crystal & case & functional & remark & result \\
\hline
NiCl$_2$(10$\bar{1}$4) facet & ligand transfer Cl* + HI → I* + HCl, which hands I to a top Ni atom (originally bonded to 5 Cl), lateral cell area of 1.44 nm² & transition-state theory on rev-vdW-DF2//r²SCAN+rVV10 & r2SCAN+rVV10 missed its lab check on barriers; the saddle may be that of another motion & log10 of the rate of crossing the barrier in s⁻¹ (from the gas at 1 Torr, per free site, 150 °C) -3.5; log10 of the rate of crossing the barrier in s⁻¹ (from the gas at 1 Torr, per free site, 250 °C) -2.4; log10 of the rate of crossing the barrier in s⁻¹ (from the gas at 1 Torr, per free site, 350 °C) -1.6; log10 of the rate constant of crossing the barrier in s⁻¹ (from the adsorbed state, 150 °C) 1.9; log10 of the rate constant of crossing the barrier in s⁻¹ (from the adsorbed state, 250 °C) 3.8; log10 of the rate constant of crossing the barrier in s⁻¹ (from the adsorbed state, 350 °C) 5.0 \\
CuCl2(001) & ligand transfer Cl* + Al(CH3)3 → CH3* + AlCl(CH3)2, which hands CH3 to a top Cu atom (originally bonded to 4 Cl), 1.67 nm² cell & transition-state theory on HSE06-D3(BJ)//r²SCAN+rVV10 & r2SCAN+rVV10 missed its lab check on barriers; a higher saddle may lie on the way; a lower magnetic state may exist; a lower path may exist; a spin crossing wasn't calculated; its electronic state is in doubt & log10 of the rate of crossing the barrier in s⁻¹ (from the gas at 1 Torr, per free site, 150 °C) -9.0; log10 of the rate of crossing the barrier in s⁻¹ (from the gas at 1 Torr, per free site, 250 °C) -7.2; log10 of the rate of crossing the barrier in s⁻¹ (from the gas at 1 Torr, per free site, 350 °C) -5.9; log10 of the rate constant of crossing the barrier in s⁻¹ (from the adsorbed state, 150 °C) -2.9; log10 of the rate constant of crossing the barrier in s⁻¹ (from the adsorbed state, 250 °C) 0.0; log10 of the rate constant of crossing the barrier in s⁻¹ (from the adsorbed state, 350 °C) 1.9 \\
alpha-cristobalite SiO$_2$ (101) surface, single silanol coverage 4.9 /nm² & reaction O-SiH2(NEt2)* + N2O → O-SiH(NEt2)(OH)* + N2 (oxidant's insertion; following O-H* + SiH2(NEt2)2 → O-SiH2(NEt2)* + HNEt2; the grafted Si is bonded to one O of the surface), 1.63 nm² slab cell & transition-state theory on ωB97M-V//r²SCAN+rVV10 & not checked against measurements & log10 of the rate of crossing the barrier in s⁻¹ (from the gas at 1 Torr, per free site, 100 °C) -23.2; log10 of the rate of crossing the barrier in s⁻¹ (from the gas at 1 Torr, per free site, 200 °C) -17.7; log10 of the rate of crossing the barrier in s⁻¹ (from the gas at 1 Torr, per free site, 300 °C) -14.1; log10 of the rate of crossing the barrier in s⁻¹ (from the gas at 1 Torr, per free site, 400 °C) -11.5; log10 of the rate constant of crossing the barrier in s⁻¹ (from the adsorbed state, 100 °C) -16.9; log10 of the rate constant of crossing the barrier in s⁻¹ (from the adsorbed state, 200 °C) -10.7 \\
(2×1)-reconstructed Si(100) carrying one H on every dimer atom & etch step (*Si)2(*SiH)SiF + HCl(g) → (*Si)(*SiH)SiClF + *SiH (HCl breaking the Si-Si back bond), lateral cell area of 1.18 nm² & transition-state theory on HSE06-D3(BJ)//r²SCAN+rVV10 & r2SCAN+rVV10 missed its lab check on barriers & log10 of the rate of crossing the barrier in s⁻¹ (from the gas at 1 Torr, per free site, 25 °C) -15.8; log10 of the rate of crossing the barrier in s⁻¹ (from the gas at 1 Torr, per free site, 250 °C) -7.7; log10 of the rate of crossing the barrier in s⁻¹ (from the gas at 1 Torr, per free site, 600 °C) -3.2; log10 of the rate constant of crossing the barrier in s⁻¹ (from the adsorbed state, 25 °C) -10.8; log10 of the rate constant of crossing the barrier in s⁻¹ (from the adsorbed state, 250 °C) -0.9; log10 of the rate constant of crossing the barrier in s⁻¹ (from the adsorbed state, 600 °C) 4.4 \\
amorphous Si2N2O with 1.7 NH2, 3.4 OH and 3.4 NH per nm² & reaction NH2* + H2O2 → OOH* + NH3 (surface group's replacement), 1.18 nm² slab cell & transition-state theory on rev-vdW-DF2//r²SCAN+rVV10 & not checked against measurements; its edge-sharing tetrahedra may be unusually reactive; one patch of a glass that a learned potential made & log10 of the rate of crossing the barrier in s⁻¹ (from the gas at 1 Torr, per free site, 100 °C) -1.0; log10 of the rate of crossing the barrier in s⁻¹ (from the gas at 1 Torr, per free site, 200 °C) -0.8; log10 of the rate of crossing the barrier in s⁻¹ (from the gas at 1 Torr, per free site, 300 °C) -0.7; log10 of the rate of crossing the barrier in s⁻¹ (from the gas at 1 Torr, per free site, 400 °C) -0.6; log10 of the rate constant of crossing the barrier in s⁻¹ (from the adsorbed state, 100 °C) 1.7; log10 of the rate constant of crossing the barrier in s⁻¹ (from the adsorbed state, 200 °C) 3.7 \\
clean (001) facet of m-HfO$_2$ & etch step CF3I(g) → CF3 (on 1 O) + I (on 2 Hf) (CF3I breaking its C-I bond), lateral cell area of 1.06 nm² & transition-state theory on RPBE//r²SCAN+rVV10 & not checked against measurements; the surface is metastable, as it has a lower form & log10 of the rate of crossing the barrier in s⁻¹ (from the gas at 1 Torr, per free site, 25 °C) -35.0; log10 of the rate of crossing the barrier in s⁻¹ (from the gas at 1 Torr, per free site, 250 °C) -19.6; log10 of the rate of crossing the barrier in s⁻¹ (from the gas at 1 Torr, per free site, 600 °C) -11.2 \\
clean Ge(001)-2x1 & reaction PH3(g) → PH2* + H* (dissociative adsorption) at the two atoms of one dimer (bare Ge and bare Ge), 2.56 nm² slab cell & transition-state theory on rev-vdW-DF2//r²SCAN+rVV10 & r2SCAN+rVV10 missed its lab check on barriers & log10 of the rate of crossing the barrier in s⁻¹ (from the gas at 1 Torr, per free site, 300 °C) 1.5; log10 of the rate of crossing the barrier in s⁻¹ (from the gas at 1 Torr, per free site, 400 °C) 1.6; log10 of the rate of crossing the barrier in s⁻¹ (from the gas at 1 Torr, per free site, 500 °C) 1.7; log10 of the rate constant of crossing the barrier in s⁻¹ (from the adsorbed state, 300 °C) 5.3; log10 of the rate constant of crossing the barrier in s⁻¹ (from the adsorbed state, 400 °C) 6.3; log10 of the rate constant of crossing the barrier in s⁻¹ (from the adsorbed state, 500 °C) 7.1 \\
Cl-covered Si(001)-2×1 & reaction H(g) + Cl* → HCl(g) (abstraction by a radical) at a surface Ge atom next to Si, 2.36 nm² cell & transition-state theory on RPBE//r²SCAN+rVV10 & r2SCAN+rVV10 missed its lab check on barriers & log10 of the rate of crossing the barrier in s⁻¹ (from the gas at 1 Torr, per free site, 400 °C) 5.0; log10 of the rate of crossing the barrier in s⁻¹ (from the gas at 1 Torr, per free site, 600 °C) 5.2; log10 of the rate of crossing the barrier in s⁻¹ (from the gas at 1 Torr, per free site, 800 °C) 5.4 \\